Calculated properties

At the vdW-DF-cx level, the (100) surface plane of t-ZrO2 (3.6 Å film) (remark: doubtful: it includes the strain energy of another functional's geometry) shows a surface energy γ of 1.12 J/m². In the lab, ZrO2 (tetragonal, P42/nmc) shows a mean surface energy of 0.9 J/m² (powder, nanostructure, surface enthalpy, nanocrystalline, area from XRD crystallite size, oxide melt solution calorimetry).
At the DFT-PBE level, the (10-11) surface plane of GaAlO3 [R-3] (16.3 Å film) shows a surface energy γ of 1.65 J/m².